Computed values

Formula; Case; Theory; Remark; Energy of the most strongly bound state found relative to the separated reactants [eV]; ΔE_reaction, most strongly bound state found to noninteracting products [eV]
(01-12) face of α-AlF3 after addition of one AlF3 formula unit; ligand transfer F* + AlCl3 → Cl* + AlFCl2, which hands Cl to the added Al atom (originally bonded to 5 F), lateral cell area of 1.92 nm²; RPBE//r²SCAN+rVV10; not checked against measurements; -1.46; 1.55